Computed values

Calculations on a (100) film of TiIrAu (about 13 Å thick (on the ordered crystal's own axes), with Pt for the outermost Au) with vdW-DF3-opt1 (remark: doubtful) yield a N(E) within ~0.2 eV of EF of 0.823 states/eV per atom. With r2SCAN meta-GGA, we obtain for a (001)-oriented surface of Ag5Pd4 (I4/mmm) (film 7.9 angstroms in thickness) (remark: doubtful) a N(E) within ~0.2 eV of EF of 0.438 states/eV per atom. Calculations on a (001)-oriented surface of P2Sr (P2_1/c) (film 5.9 angstroms in thickness) with DFT (PBEsol) yield a CBM depth below vacuum of 3.20 eV. Calculations on Mg2PtSn (P6_3/mmc) with rMS-RPBEl yield a N(E) within ~0.2 eV of EF of 0.210 states/eV per atom. With r2SCAN meta-GGA, we obtain for a (101)-oriented surface of Ir2NiSc3 (P4/mmm) (film 12.0 angstroms in thickness) an E_surf of 2.18 J m-2. Calculations on the neutral point defect C_{N} in C4Hf3N2Zr3 (P-3m1) (36-atom supercell, referenced to the pure elements) with r²SCAN+D3(BJ)-ATM yield a formation energy E_f of 1.91 eV. With rev-vdW-DF2, we obtain for a (001)-oriented surface of Li2O (P4_2/mnm) (film 4.6 angstroms in thickness) a CBM depth below vacuum of 2.39 eV. Calculations on AuPtW (P4/nmm) with EAM (force field) (remark: doubtful: it relaxed to a cell whose proportions differ from the given one's by over 8%) yield a mean atomic volume of 16.5 Å^3/atom. With HSE06 hybrid DFT, we obtain for P2-CoNaO2 (P6_3/mmc) a mean atomic volume of 9.3 Å^3/atom. With r2SCAN meta-GGA, we obtain for a (110)-oriented surface of Mg2SeTe (I-42d) (film 17.5 angstroms in thickness) a CBM depth below vacuum of 3.09 eV. Calculations on AlNb5Sn2 (I4/mcm) with r²SCAN+SOC (remark: doubtful: it includes the strain energy of another functional's geometry) yield a formation energy from the elements of -0.29 eV/atom. With PBEsol+DMFT, we obtain for the point defect N_{O} (site 2 of 2) in CaO8Ti4 (R-3m) (x_N = 12.5%) a largest persistent d-electron local moment in the paramagnet of 0.211 Bohr magnetons and an instantaneous d-shell moment (maximum over sites) of 1.237 Bohr magnetons.